Simulation summary

We ran PBEsol on rescaled r²SCAN geometries on He at a vacancy trap on the Ru sublattice of cubic ruthenium monosilicide [Pm-3m, No. 221] (He coordinated by 8 Si and 6 Ru) (remark: not checked against measurements) and found that its Eb of interstitial He to the vacancy (no ZPE, Eb > 0 for attraction) is 4.35 eV and its zero-point-corrected vacancy binding energy E_bind of interstitial He (ZPE from r2SCAN, positive when binding is favorable) is 4.37 eV.